Simulation summary

Eu5In2Sb6 (space group Pbam) by r2SCAN+rVV10 => interband imaginary permittivity ε″ at 3 eV 17, interband imaginary permittivity ε″ at 5 eV 8.0
cubic HfTcCoSn (space group F$\bar{4}$3m) by r²SCAN => interband imaginary permittivity ε″ at 3 eV 12, interband imaginary permittivity ε″ at 5 eV 12